Calculated properties

Within mBEEF, rhombohedral BaIrNiCu in R3m, no. 160 is found to have a theoretical energy band gap of 0.0 eV.